Simulation summary

Q: What does HSE06 hybrid DFT give for orthorhombic ordered Ta0.25Nb0.75VAl (space group Pmm2) (biaxial ε∥ = +1%, (001) plane)?
A: The volume per atom is 15.5 Å³/atom.

Q: What does r2SCAN meta-GGA give for cubic CuNiTe (space group F-43m)?
A: The a is 5.825 Å, the D_calc is 8.394 g/cm^3 and the ⟨dNN⟩ is 2.522 Å.

Q: What does DFT-LDA give for orthorhombic CrTiSi4C6 (space group Pmm2)?
A: The mean density of states in a window of roughly ±0.4 eV centred on EF is 0.285 states/eV per atom and the highest spin magnetic moment among all atomic sites is 0.000 μB.

Task: estimate the HSE06 hybrid DFT result for orthorhombic Al2Ru3Si (space group Cmmm).
Answer: calculated Eg 0.00 eV